Computed values

Q: What does HSE06 hybrid DFT give for Bi-site Ge in BaCuBi (space group P6₃/mmc) (substitution level 1/8)?
A: The substitution energy is 1.1 eV.

Q: What does r2SCAN+D3(BJ) give for scandium iodide (space group R3̄)?
A: The atomic volume is 38 Å^3/atom.

Task: estimate the LAK result for MnSc₂FeO₆ (space group R3̄) (remark: not the ground state).
Answer: net magnetic moment μ 0.7 μ_B/atom

Q: What does r2SCAN meta-GGA give for a neutral C interstitial defect in Ca₆Zn₅Sn (space group Immm) (periodic cell with 24 atoms)?
A: The DOS within ~0.4 eV of EF is 0.464 states/eV per atom.